PBEsol on r2SCAN+rVV10 geometries gives a free-standing (001) film of 6 cation layers cut from polar orthorhombic (Pca21) ZrO2 (polar axis c, with 1 × (O replaced by 2 F) on each face per 27 Å² cell, faces named by its polarization as cut) (remark: not checked against measurements; the film left that phase as it relaxed, and what it became depends on the search; rough, as the bare film leaves this phase) an E_sub per substitution of 2 F for one O on the pristine slab, using HF and producing H2O (negative when energetically favoured) of -2.922 eV.
r2SCAN on r2SCAN+rVV10 geometries gives a freestanding (011)-oriented HfO2 thin film 8 cation layers thick, cut from the ferroelectric orthorhombic Pca2_1 phase (polar axis c, with 1 × (3 O replaced by 2 N) on each face per 37 Å² cell) (remark: not checked against measurements; includes the effect of the field from its faces' net charge; rough, as the bare film leaves this phase) an energy to replace 3 O of the bare film with 2 N, using NH3 and producing H2O (negative if favored) of 5.236 eV.
one-shot HSE06 on r2SCAN+rVV10 orbitals and geometries predicts that a free-standing (001) film of 6 cation layers cut from polar orthorhombic (Pca21) Hf0.5Zr0.5O2 (polar axis c, Hf and Zr in alternate planes, with 1 × (NH2⁻ added on the positive face and H⁺ added on the negative face) per 26 Å² cell) (remark: not checked against measurements; rough, as the bare film leaves this phase) has an E(products) − E(reactants) per pair of charges put on the faces when the bare slab takes up NH3 of -0.154 eV.